First-principles data

gallium arsenide GaAs, Vac_Ga–Si_Ga, charge -1, spin 1/2, about C1 symmetry, nucleus: As with 3 Ga at 2.45 Å, with the most spin; HSE06 (remark: rough, as it's sensitive to the k-mesh); arsenic-75 quadrupolar coupling constant C_Q 87.6 MHz; η 0.14